| crystal | symmetry | case | method | remark | surface energy per unit area [J m-2] |
|---|---|---|---|---|---|
| Zr2RuZn | P4/mmm | (110) surface, 9.2 Å film | DFT-r2SCAN | - | 1.78 |
| AgRhMg6(100) surface | I4/mmm | 6.8 Å film | DFT-r2SCAN | - | 0.96 |
| BiCaKI6(11-20) surface | P312 | 15.8 Å film | DFT-HSE06 | - | 0.15 |
| AlAuCaSr(010) surface | Amm2 | 8.7 Å film | DFT-r2SCAN | - | 0.65 |
| AuLaN(100) surface | P4/nmm | 9.1 Å film | PET-OMat-S (machine-learned potential) | - | 1.08 |
| Al6Ni3PtCo2(100) surface | P2/m | 12.2 Å film | AM05 | doubtful: it includes the strain energy of another functional's geometry | 2.13 |
| HfRuNiSi2 | I-4m2 | (100) surface, 7.6 Å film | TM | doubtful: it includes the strain energy of another functional's geometry | 2.80 |
| V3N2(0001) surface | R-3c | 4.7 Å film | DFT (LDA) | doubtful: it includes the strain energy of another functional's geometry | 3.14 |
| Ta2WTiC4 | I-4m2 | (100) surface, 11.0 Å film | r²SCAN+SOC | doubtful: it includes the strain energy of another functional's geometry | 1.54 |
| hafnium nitride(10-10) surface | P63/mmc | 13.5 Å film | DFT-HSE06 | doubtful: it includes the strain energy of another functional's geometry | 2.17 |
| AuAlS2 | P2/c | (110) surface, 12.6 Å film | DFT (LDA) | doubtful: it includes the strain energy of another functional's geometry | 0.94 |
| ScHfAu4 | P4/mmm | (110) surface, 9.9 Å film | r²SCAN+D3(BJ) | - | 1.66 |
| Sn4AgCo2(10-11) surface | R-3m | 10.7 Å film | DFT (LDA) | doubtful: it includes the strain energy of another functional's geometry | 1.19 |
| HgGd(110) surface | Pm-3m | 7.8 Å film | DFT-r2SCAN | - | 0.92 |
| CuAuF6(11-20) surface | R-3 | 10.6 Å film | rVV10 | doubtful: it includes the strain energy of another functional's geometry | 0.55 |
| In3NP2 | Cmc21 | (110) surface, 11.5 Å film | N12 | doubtful: it includes the strain energy of another functional's geometry | 0.49 |